First-principles data

When gaseous MoF(OH)⁻ (sextet, anion of: fluoro(hydroxo)molybdenum) is calculated with ωB97X-D3(BJ) (remark: a ground state's spin is unsure), the Mo–F interatomic distance is 2.066 Å, the Mo–O interatomic distance is 2.081 Å and the angle between the Mo–F and Mo–O bonds is 172 deg.